We ran PBE on matlockite-type SrFCl (under biaxial strain of +1.2% in the (001) plane) (remark: doubtful) and found that its harmonic mean of the directional hole effective masses is 1.590 m_e.

We ran WC on ordered NaTa$_{0.5}$Nb$_{0.5}$O$_3$ in Fm$\bar{3}$m (remark: doubtful) and found that its harmonic mean of the directional hole effective masses is 1.604 m_e.

We ran r²SCAN on ordered AlP$_{0.25}$As$_{0.5}$Sb$_{0.25}$ in Pmm2 (under biaxial strain of +2% in the (001) plane) (remark: doubtful) and found that its harmonic mean of the directional hole effective masses is 0.386 m_e.

When tetragonal BaTiO3 in P4mm (+1.6% uniaxial strain along [001], other dimensions held) is calculated with r²SCAN (remark: doubtful), the harmonic mean of the directional hole effective masses is 1.307 m_e.

We ran PBEsol+D3(BJ) on Al1 Ga1 In1 P3 in Imm2 (lattice parameters set to InGaAlAs$_3$ values) and found that its harmonic mean of the directional hole effective masses is 0.165 m_e.

When Al1 B1 N2 in R3m (under biaxial strain of +2% in the (0001) plane) is calculated with TPSS (remark: doubtful), the harmonic mean of the directional hole effective masses is 0.619 m_e.

We ran PBE on Li6NCl3 in I4/m (on the lattice of Li6NBr3) (remark: doubtful) and found that its harmonic mean of the directional hole effective masses is 4.210 m_e.

We ran PW91 on YScAl2N4 in Pmm2 (-2.25% biaxial strain in the (100) plane) and found that its harmonic mean of the directional hole effective masses is 0.480 m_e.

We ran WC on magnesium oxide in Fm$\bar{3}$m (uniaxial [111] strain of +3%, laterally clamped) and found that its harmonic mean of the directional hole effective masses is 0.847 m_e.

We ran PBE+D3 on thortveitite-type In2Ge2O7 in C2/m (+2.4% uniaxial strain along [001]) and found that its harmonic mean of the directional hole effective masses is 1.397 m_e.

When Ba1 O9 Ta2 Y2 in I4/mmm (at 4 gigapascals) is calculated with mBJ, the harmonic mean of the directional hole effective masses is 1.628 m_e.

When Al2 Pb1 S4 in Cccm ((001)-plane biaxial strain: +2%, cell clamped out of plane) is calculated with PBEsol, the harmonic mean of the directional hole effective masses is 0.879 m_e, the strain energy is 5.927 meV/atom and the mean biaxial stress (tension positive) is 2.115 GPa.

When H2 Rb1 Tl1 in P4/mmm is calculated with PBE, the harmonic mean of the directional hole effective masses is 0.429 m_e, the G$_{VRH}$ is 6.92 GPa, the Young's modulus (Voigt–Reuss–Hill average) is 18.46 GPa, the single-crystal elastic constant C11 is 50.48 GPa and the single-crystal elastic constant C12 is 2.95 GPa.

We ran PBEsol on ordered Ga$_{0.5}$Al$_{0.5}$BN$_2$ in Cm and found that its harmonic mean of the directional hole effective masses is 0.690 m_e, its G$_{VRH}$ is 164.5 GPa, its Young's modulus (Voigt–Reuss–Hill average) is 407.6 GPa, its VRH Poisson's ratio is 0.239 and its Vickers hardness H$_V$ from an empirical formula is 24.84 GPa.

When ordered InGa$_{0.5}$Al$_{0.5}$O$_3$ in R3 (at 2 gigapascals) is calculated with PBE+D3, the harmonic mean of the directional hole effective masses is 1.955 m_e.

When ordered W$_{0.5}$Mo$_{0.5}$S$_{1.5}$Te$_{0.5}$ in P3m1 (sheared by +2.25% between the [1$\bar{1}$00] and [0001] axes) is calculated with LDA, the harmonic mean of the directional hole effective masses is 0.829 m_e.

When ordered Na$_{0.5}$Li$_{0.5}$TaO$_3$ in R3 is calculated with r²SCAN, the harmonic mean of the directional hole effective masses is 2.551 m_e.

We ran LDA on O4 Pb3 Sn1 in Pm (under biaxial strain of +2% in the (001) plane) and found that its harmonic mean of the directional hole effective masses is 0.769 m_e, its strain energy is 5.180 meV/atom and its mean biaxial stress (tension positive) is 2.284 GPa.

When La1 Li1 O7 V2 in I$\bar{4}$m2 (lattice parameters set to LiLaNb$_2$O$_7$ values) is calculated with r²SCAN (remark: doubtful), the harmonic mean of the directional hole effective masses is 1.743 m_e.

When Cl5 Cs3 Zn1 in I4/mcm is calculated with r²SCAN (remark: doubtful), the harmonic mean of the directional hole effective masses is 2.323 m_e.

When Cl1 Na1 O3 in P2$_1$/m is calculated with TPSS (remark: doubtful), the harmonic mean of the directional hole effective masses is 2.963 m_e.

When SiO2 in P6422 (-3.6% biaxial strain in the (11-20) plane, other dimensions held) is calculated with PBE (remark: doubtful), the harmonic mean of the directional hole effective masses is 2.305 m_e.

When a nanosheet of Cl2 I2 Mn1 Pb1 (in-plane ε$_{xx}$ = ε$_{yy}$ = +2.4%) is calculated with revPBE, the harmonic mean of the directional hole effective masses is 2.103 m_e and the maximum atom-resolved spin moment is 4.341 Bohr magnetons.

We ran PBEsol on InGaN2 in P3m1 (-1.5% uniaxial strain along [1-100]) (remark: doubtful: the gap is so narrow that the bands may be inverted) and found that its harmonic mean of the directional hole effective masses is 0.130 m_e.

We ran PBE on ordered W$_{0.25}$Mo$_{0.75}$Te$_2$ in Imm2 ((010)-plane biaxial strain: +2%, cell clamped out of plane) and found that its harmonic mean of the directional hole effective masses is 1.262 m_e.

We ran PBEsol on CuCsClI in P4/mmm (remark: doubtful) and found that its harmonic mean of the directional hole effective masses is 0.748 m_e.

We ran PBE on tantalum pentoxide in Pmmn (uniaxial [010] strain of -2.25%, laterally clamped) and found that its harmonic mean of the directional hole effective masses is 2.271 m_e, its strain energy is 7.765 meV/atom and its stress along the uniaxial loading direction (positive for tension) is -7.878 GPa.

We ran PBE on Al2 La1 O6 Y1 in P$\bar{3}$m1 and found that its harmonic mean of the directional hole effective masses is 1.744 m_e.

When Cd1 Cl1 Hg1 P1 in Pmm2 (under biaxial strain of +1.2% in the (010) plane) is calculated with r²SCAN+rVV10 (remark: doubtful), the harmonic mean of the directional hole effective masses is 0.495 m_e.

When Sr2ZrHfO6 in Pmm2 is calculated with PBEsol (remark: doubtful), the harmonic mean of the directional hole effective masses is 1.367 m_e.

We ran LDA on Na2PdC2 in P-3m1 (+2.4% biaxial strain in the (0001) plane) (remark: doubtful) and found that its harmonic mean of the directional hole effective masses is 0.720 m_e.

When Cd1 O4 Sn1 Zn1 in Pmma (under biaxial strain of +1.6% in the (001) plane) is calculated with PBE (remark: doubtful), the harmonic mean of the directional hole effective masses is 3.362 m_e.